Calculated properties

DD-PBE0 predicts that SrCaNBr (space group P63mc) has a calculated minimum direct band gap of 3.846 eV. PET-OMat-S (machine-learned potential) predicts that Hg3SSeTe (space group Imm2) has a Voigt–Reuss–Hill shear modulus of 14.14 GPa, a VRH Young's modulus of 37.98 GPa, a ν (Hill average) of 0.343, a longitudinal sound speed in the polycrystalline material of 2.829 km s⁻¹, a transverse acoustic velocity vT in polycrystalline form of 1.383 km s⁻¹ and a Debye temperature derived from elastic moduli of 146.5 K.